trigonal SnSi2Ge3 [P3m1], neutral Sn self-interstitial, 24-atom supercell, referenced to the pure elements by PBE → formation energy 3.29 eV
monoclinic InSe by r2SCAN (remark: doubtful) → mean electron effective mass 0.22 electron masses [measured: InSe (phase not stated): electron mass 0.143 m_e]
LiNaAg2O2 [C2/c], Co substituting for Li, 1 in 4 by r2SCAN (remark: doubtful: the moment doesn't fit the electron count, so bands are partly filled on this k-mesh) → net spin moment of the cell 2.969 μB, largest spin moment on one atom 2.373 μB
BiSbSe2Te [C2/m] by PBE+D3(BJ) → mean spacing of the layers 9.600 Å
tetragonal ZnRu2Si (110) [P4/mmm], d_slab = 6.2 Å by PBEsol → density of states within about 0.2 eV of the Fermi level 1.044 states/eV per atom
hexagonal HfN (10-10) [P63/mmc], d_slab = 10.8 Å by PBE → density of states within about 0.2 eV of the Fermi level 0.370 states/eV per atom
3C-SiC (110) [F-43m], 15.4 Å slab, dangling bonds saturated with H by HSE06@PBE → calculated band gap 2.61 eV [measured: bulk SiC (β (cubic, 3C), F-43m): band gap 2.3 eV]
orthorhombic AlPtCoTi [Pmmm], Ni-on-Pt substitution, Ni doping level: 25% by WC → density of states within about 0.4 eV of the Fermi level 0.862 states/eV per atom, spin polarisation near the Fermi level 6.83 %, net spin moment of the cell 2.967 μB, largest spin moment on one atom 0.652 μB